Simulation summary

Q: What does r2SCAN with HSE06 band edges give for a vacant silver site in Ag2TeS3 (Cc, #9) (site 4a at 0.0 0.28 0.46, in the growth that favours it most) (remark: further charges may be stable)?
A: The formation energy at the VBM for charge state +1 is 0.75 eV and the formation energy at the VBM for charge state -1 is 1.34 eV.

Q: What does r2SCAN+rVV10 give for the (101) surface of Cd2SnSiAs4 (I-4) (ending in As over Cd, from the bulk band edges)?
A: The EA is 4.54 eV.